## (0001) surface of β-Si3N4 with NH2 and NH coverages of 6.0 and 6.0 nm⁻², F atom (bonded to Ta; accepting an H bond from N; one of 5 alike) of intact adsorbed TaF5, adsorbed at an areal density of 0.67/nm²
r²SCAN+rVV10 results
bond length F-Ta: 1.90 Å
hydrogen-bond length from H to its acceptor (accepted from N): 2.16 Å
height above the adsorbate-free surface's top heavy atom: 1.8 Å